Simulation summary

Formula & Symmetry & System & Functional & Remark & Result \\
\hline
amorphous InGaZnO4 of low density (5.53 g/cm³) & - & O atom (neighbours Ga at 1.82 Å (which has 4 O), In at 2.14 Å (4 O), In at 2.19 Å (6 O); 2.94 Å from the defect) at an O vacancy holding two H (charge 0; as two H on metals; the missing O was bonded to 2 In and 2 Zn; nearest metals In at 2.0 Å, Zn at 2.2 Å, In at 2.3 Å, Zn at 2.5 Å and Zn at 3.5 Å) & HSE06 ΔSCF on r2SCAN geometries & not checked against measurements; a learned potential made the glass & O 1s binding energy relative to the average for oxygen in the defect-free film -0.37 eV \\
tetragonal O3SrTi & I4/mcm, No. 140 & lanthanum atom occupying a strontium lattice site, charge +1, atom: O with 2 Ti at 1.96 to 1.99 Å, 1 La at 2.58 Å and 3 Sr at 2.73 to 2.97 Å, 2.6 Å from the defect & r2SCAN ΔSCF & such values missed their lab check & O 1s core-level shift relative to the same site in the perfect crystal 0.04 eV; O 1s core-level shift with respect to the site-averaged pristine bulk value 0.04 eV; initial-state contribution to the O 1s core-level shift relative to the same site in the perfect crystal 0.05 eV; final-state relaxation contribution to the O 1s BE shift from the perfect-lattice value at the same site -0.01 eV \\
orthorhombic Hf0.5Zr0.5O2 sandwiched between two TiN(111) electrodes with 5.6 extra O/nm² & - & O atom (bonded to 2 Zr at 2.05 to 2.10 Å and 1 Hf at 2.10 Å; 2.9 Å from the defect's centre; 3.6 Å into the orthorhombic Hf0.5Zr0.5O2 from the electrode's outer plane that the polarization points away from) at an O vacancy (1.3 Å outside the electrode's outer plane that the polarization points away from) in a stack & LAK ΔSCF on r2SCAN geometries & atoms' shifts narrowly missed their lab check; one small model of the interface; the oxide has a head-to-head domain wall; the shift's zero is unsure by a few tenths of an eV & core-level O 1s binding-energy shift (relative to the mean line 3 to 5.5 Å from the metal in the orthorhombic Hf0.5Zr0.5O2 without the defect) -0.49 eV \\
amorphous InGaZnO_x (In/Ga/Zn molar ratio 1/3/6) & - & O atom (neighbours Ga at 1.92 Å (which has 4 O), Zn at 2.02 Å (4 O), Zn at 2.02 Å (4 O), Zn at 2.11 Å (4 O); 2.99 Å from the defect) at interstitial H (charge -1; as H on metal; nearest metals Zn at 1.6 Å, Zn at 1.7 Å, Ga at 2.3 Å, Zn at 2.9 Å and Zn at 3.0 Å) & HSE06 ΔSCF on r2SCAN geometries & not checked against measurements; a learned potential made the glass; usually not the lowest form at this charge; without the cell's charged background, about 0.2 eV higher per unit of positive charge & O 1s binding energy relative to the average for oxygen in the defect-free film 0.25 eV \\
amorphous InGaZnO_x (In/Ga/Zn molar ratio 5/1/3) & - & O atom (neighbours Ga at 1.95 Å (which has 4 O), In at 2.10 Å (6 O), In at 2.12 Å (6 O); 3.27 Å from the defect) at an O vacancy (charge 0; the missing O was bonded to 1 Ga and 2 Zn; nearest metals Ga at 1.6 Å, Zn at 1.7 Å, Zn at 1.7 Å, Zn at 3.0 Å and Zn at 3.2 Å) & HSE06 ΔSCF on r2SCAN geometries & not checked against measurements; a learned potential made the glass & O 1s binding energy relative to the average for oxygen in the defect-free film -0.13 eV \\
amorphous In-Zn oxide (In:Zn = 2:1) & - & O atom (neighbours Zn at 1.96 Å (which has 4 O), In at 2.12 Å (4 O), In at 2.19 Å (6 O), In at 2.56 Å (6 O); 2.78 Å from the defect) at an O vacancy holding one H (charge +1; as H on metal; the missing O was bonded to 3 In; nearest metals In at 1.8 Å, In at 2.1 Å, In at 3.5 Å, In at 3.6 Å and In at 3.6 Å) & LAK ΔSCF on r2SCAN geometries & not checked against measurements; a learned potential made the glass; includes a lasting rearrangement of the glass; without the cell's charged background, about 0.2 eV higher per unit of positive charge & O 1s binding energy relative to the average for oxygen in the defect-free film -0.05 eV \\
amorphous InGaZnO_x (In/Ga/Zn molar ratio 2/1/1) & - & O atom (neighbours Ga at 1.85 Å (which has 4 O), Zn at 1.95 Å (4 O), Zn at 2.05 Å (5 O), Zn at 2.07 Å (4 O); 2.57 Å from the defect) at interstitial H (charge -1; as H on metal; nearest metals Zn at 1.7 Å, Zn at 1.8 Å, In at 2.1 Å, In at 3.1 Å and In at 3.3 Å) & r2SCAN ΔSCF & not checked against measurements; a learned potential made the glass; usually not the lowest form at this charge; without the cell's charged background, about 0.2 eV higher per unit of positive charge & O 1s binding energy relative to the average for oxygen in the defect-free film 0.26 eV \\
Al2O3-covered GaN(0001) & - & O atom (bonded to 3 Al at 1.72 to 2.00 Å; 1.9 Å from the defect's centre; 2.9 Å into the amorphous Al2O3 from the interface at the N face (000-1) of GaN) at interstitial H (charge +1; 3.5 Å into the amorphous Al2O3 from the interface at the N face (000-1) of GaN) in a stack & r2SCAN ΔSCF on HSE06 geometries & atoms' shifts narrowly missed their lab check; one small model of the interface; the glass has partly ordered; includes a wider rearrangement of the stack & O 1s chemical shift from the average binding energy in the bulk-like region of the amorphous Al2O3 in the absence of the defect 0.67 eV \\
amorphous SiO2 with 4.1 OH groups/nm² & - & O atom (in C4H11OSi; bonded to C and Si; accepting an H bond from O) of the adsorbed product of the step O-H* + SiMe3(OEt) → O-SiMe2(OEt)* + CH4, coverage 0.69 per nm² & HSE06 ΔSCF on r2SCAN+rVV10 geometries & not checked against measurements; one small patch, and a learned potential made the glass; the surface is metastable, as it has a lower form; the product may have lower forms & core-level O 1s binding-energy shift (relative to O bonded to C and Si in gaseous SiMe3(OEt)) 0.63 eV \\
SiO2/Si0.5Ge0.5(001) with the substrate at its relaxed lattice constant & - & O atom (bonded to 2 Si at 1.62 to 1.63 Å with an angle of 137°; 5.7 Å into the amorphous SiO2 from the interface) in a stack & PBEsol ΔSCF on HSE06 geometries & atoms' shifts narrowly missed their lab check; one small model of the interface; the alloy is an ordered stand-in & O 1s chemical shift from the average binding energy in the bulk-like region of the amorphous SiO2 -0.02 eV; initial-state O 1s CLS (vs. a-SiO2 interior average) 0.05 eV; screening contribution to the O 1s binding energy shift relative to the average in the amorphous SiO2 interior -0.07 eV \\
amorphous Al2O3 with 7.2 OH per nm² & - & O atom (in CHO2; bonded to C; accepting an H bond from O) of reacted HCOOH (split into CHO2 (on Al) and H (on O)), coverage 0.90 per nm² & PBEsol ΔSCF on r2SCAN+rVV10 geometries & not checked against measurements; one small patch, and a learned potential made the glass; the surface is metastable, as it has a lower form; other products may be lower & O 1s core-level shift with respect to C-bound O in gaseous HCOOH -1.35 eV \\
amorphous HfO2 on amorphous InGaZn4O7 & - & O atom (bonded to 2 Zn at 2.02 to 2.12 Å, 1 Hf at 2.10 Å and 1 In at 2.34 Å; 2.7 Å from the defect's centre; 1.0 Å into the amorphous InGaZn4O7 from the interface) at an O vacancy with added F (charge +1; 0.3 Å into the amorphous InGaZn4O7 from the interface) in a stack & PBEsol ΔSCF on HSE06 geometries & atoms' shifts narrowly missed their lab check; one small model of the interface & O 1s chemical shift from the average binding energy in the bulk-like region of the amorphous InGaZn4O7 in the absence of the defect -0.53 eV; O 1s ΔBE (initial-state part, ref. mean BE inside a-InGaZn4O7 without the defect) -0.46 eV; O 1s CLS, screening part (ref. mean line inside defect-free a-InGaZn4O7) -0.07 eV \\
4H-CSi & P63mc, No. 186 & oxygen in an interstitial position complexed with an arsenic atom occupying a silicon lattice site, 4H polytype, charge -1, on the Si site with 4 C at 1.88 to 1.89 Å, atom: O with 3 Si at 1.73 to 1.74 Å, part of the defect & r2SCAN ΔSCF & such values missed their lab check & ΔEB(O 1s) relative to O_C (q = +2) -5.00 eV; O 1s BE shift due to initial-state effects, relative to the O-on-C defect at q = +2 -5.87 eV; core-hole screening contribution to the O 1s binding-energy shift with respect to substitutional O_C with charge +2 0.87 eV \\
amorphous Al2O3 between TiN(001) electrodes with 5.2 more O per nm² & - & O atom (bonded to 2 Al at 1.80 to 1.82 Å and 1 Ti at 1.91 Å; 2.5 Å from the defect's centre; 1.8 Å into the amorphous Al2O3 from the electrode's outer plane) at an O vacancy (1.9 Å into the amorphous Al2O3 from the electrode's outer plane) in a stack & LAK ΔSCF on r2SCAN geometries & atoms' shifts narrowly missed their lab check; one small model of the interface; the stack has a lower, rebuilt form & O 1s binding energy shift with respect to the same atom without the defect 0.56 eV \\
bare Mo(110) slab & - & O atom (in C10H14CuO4; bonded to C and Cu, and to Mo of the surface) of the adsorbed product of the step Cu(acac)2 → Cu(acac)* + acac*, coverage 0.89 per nm² & PBEsol ΔSCF on r2SCAN+rVV10 geometries & not checked against measurements; the product may have lower forms & O 1s chemical shift from oxygen bonded to 2 H in the free H2O molecule, vacuum-referenced by adding the adsorbate-free surface's work function -3.68 eV \\
orthorhombic-phase (100) Hf0.5Zr0.5O2 on top of a-SiO2 & - & O atom (bonded to 1 H at 0.96 Å, 1 Si at 1.67 Å and 1 Zr at 2.32 Å; bonded to the added H; 0.9 Å into the amorphous SiO2 from the interface) at interstitial H (charge +1; 1.4 Å into the amorphous SiO2 from the interface) in a stack & PBEsol ΔSCF on HSE06 geometries & atoms' shifts narrowly missed their lab check; one small model of the interface; the alloy is an ordered stand-in & O 1s binding energy shift with respect to the same atom without the defect 3.17 eV; initial-state contribution to the O 1s core-level shift relative to the same atom without the defect 2.36 eV; O 1s ΔBE, final-state part (with defect minus without, same atom) 0.81 eV \\